Calculated properties

Compound & System & Functional & Remark & Result \\
\hline
SiO$_2$(101) (α-cristobalite, 4.9 single silanols/nm²) & reaction O-AlMe2* + H2O2 → O-AlMe(OOH)* + CH4 (co-reactant's ligand exchange; following O-H* + AlMe3 → O-AlMe2* + CH4; the grafted Al is bonded to one O and one OH of the surface), simulation cell of area 1.63 nm² & rev-vdW-DF2//r2SCAN+rVV10 & not checked against measurements; includes a rearrangement after desorption & desorption energy of the gas-phase product -0.18 eV \\
bare GaAs(110) & etch step *AsH2 + *AsH → *As + AsH3(g) (AsH3 forming from AsH2 and a neighbouring AsH; once the site has reacted with 3 HF), 1.35 nm² cell & r2SCAN+rVV10 & not checked against measurements; a better way to the gas may need less; the product's form varies between like surfaces; the reference surface relaxed to a lower form & desorption energy of the gas-phase product 1.04 eV \\
β-Si$_3$N$_4$(0001) with 6.0 surface NH$_2$ and 6.0 surface NH species per square nanometre & reaction N-H* + Mn(EtCp)2 → N-Mn(EtCp)* + EtCpH (first ligand exchange), surface supercell of 1.50 nm² & RPBE//r2SCAN+rVV10 & not checked against measurements & desorption energy of the gaseous product -0.99 eV \\
amorphous Si2N2O with 1.7 NH2, 3.4 OH and 3.4 NH per nm² & etch step (*O)SiF3 + HF(g) → *OH + SiF4(g) (HF breaking the last Si-O back bond, with a neighbouring group of the surface as the proton's relay; once the site has reacted with 2 HF; the site also has a dative bond to *NH2), at the Si that starts bonded to F at 1.64, F at 1.64, F at 1.67, N at 1.74 and O at 1.77 Å, whose 1.77 Å bond breaks, 1.18 nm² cell & r2SCAN+rVV10 & not checked against measurements; a better way to the gas may need less; its edge-sharing tetrahedra may be unusually reactive; one patch of a glass that a learned potential made; one site of one small amorphous model; other bonds change too; the reference surface relaxed to a lower form; the surface is metastable, as it has a lower form & desorption energy of the gas-phase product 0.32 eV \\
(111) surface of silicon with one H atop every top-layer Si atom & etch step (*Si)SiBr3 + Br(g) → *Si• + SiBr4(g) (Br• breaking the last Si-Si back bond; once the site has reacted with 2 HBr), cell area 1.15 nm² & HSE06-D3(BJ)//r2SCAN+rVV10 & not checked against measurements; the path was followed in a higher electronic state & product desorption energy 0.59 eV \\
Ru(10$\bar{1}$0) with 1.1×10¹⁴ F/cm² on its terrace & etch step *RuO2F + *F → RuO2F2(g) (the Ru is an adatom, and takes F from the terrace), cell area 0.92 nm² & RPBE//r2SCAN+rVV10 & not checked against measurements; its electronic state is in doubt; r2SCAN+rVV10's magnetism here may be an artefact & product desorption energy 3.73 eV; E$_{des}$ (from the most stable adsorbed form found) 4.68 eV \\